Calculated properties

r2SCAN+rVV10 run on TbMg (100)/germanium selenide (001) interface, lattice match 4 (remark: this method failed a lab check: work of separation) finished: work of separation per unit area = 3.19 J/m²
r2SCAN+rVV10 with HSE06 band edges run on R-3c Al2O3(0001) on R-3m GeSb2Te4(0001) finished: VBO (Al2O3 relative to GeSb2Te4) = -2.97 eV, CBO (Al2O3 relative to GeSb2Te4) = 5.00 eV
r2SCAN+rVV10 run on ordered CdGeAs1.5P0.5 (C2, no. 5), partner: Ag(111), face: (1 0 1) finished: Wad on Ag(111) (r²SCAN+rVV10) = 1.33 J/m²
r2SCAN+rVV10 with HSE06 band edges run on MoSi2N4/gallium selenide van der Waals heterostructure finished: CBO (MoSi2N4 relative to GaSe) = -0.247 eV
r2SCAN+rVV10 run on platinum diselenide (0001)/LaCuO2 (01-12) interface (remark: this method failed a lab check: work of separation) finished: work of separation per unit area = 0.439 J/m²
r²SCAN run on La2Pd4Ge3As (P4mm) finished: formation energy from the elements = -0.93 eV per atom
HSE06 + spin-orbit coupling run on junction between In0.5625Ga0.4375As0.375P0.625 and In0.9375Ga0.0625As0.5P0.5 on InP(001) finished: CBO (In0.9375Ga0.0625As0.5P0.5 relative to In0.5625Ga0.4375As0.375P0.625) = -0.206 eV, VBO (In0.5625Ga0.4375As0.375P0.625 relative to In0.9375Ga0.0625As0.5P0.5) = -0.0181 eV, calculated band gap of In0.5625Ga0.4375As0.375P0.625 = 1.08 eV, calculated band gap of In0.9375Ga0.0625As0.5P0.5 = 0.854 eV
r²SCAN run on Sc5Ge3(10-12) (P63/mcm, no. 193) finished: E_surf = 1.36 J/m²
r2SCAN+rVV10 run on niobium disilicide (0001)/ruthenium (10-11) interface, lattice match 4 finished: work of separation per unit area = 5.60 J/m², shortest distance across the interface = 2.35 Å, contact potential difference Φ(NbSi2) − Φ(Ru) = -0.757 eV
r2SCAN+rVV10 with HSE06 band edges run on P4/nmm PrOCl(001) on I-4 Cu2ZnSnSe4(001), fit 2 (remark: 4f levels left out) finished: VBO (PrOCl relative to Cu2ZnSnSe4) = -2.31 eV, CBO (PrOCl relative to Cu2ZnSnSe4) = 2.82 eV
HSE06 with spin-orbit coupling where it matters, over all directions run on Sn2Ca6O (Fm-3m, no. 225) finished: electron effective mass = 0.19 m₀
r2SCAN+rVV10 run on ditantalum nitride (0001)/Ti3InN (111) interface, lattice match 2 finished: work of separation per unit area = 5.06 J/m², shortest distance across the interface = 2.01 Å, contact potential difference Φ(Ta2N) − Φ(Ti3InN) = 0.336 eV
r2SCAN+rVV10 with HSE06 band edges run on KErS2 (10-14)/trigonal silica (10-10) (remark: 4f levels left out) finished: VBO (KErS2 relative to SiO2) = 2.16 eV, CBO (KErS2 relative to SiO2) = -2.50 eV
r²SCAN run on TiHf2N3 (P-3m1, no. 164) finished: incompressibility = 275 GPa
r2SCAN+rVV10 run on TiPtSn (110)/indium arsenide (110) interface finished: work of separation per unit area = 2.22 J/m², shortest distance across the interface = 2.63 Å, interface dipole = 0.437 eV
r2SCAN+rVV10 run on rhodium (100)/iridium (100) interface, lattice match 3 finished: work of separation per unit area = 6.70 J/m², shortest distance across the interface = 2.70 Å, contact potential difference Φ(Rh) − Φ(Ir) = -0.543 eV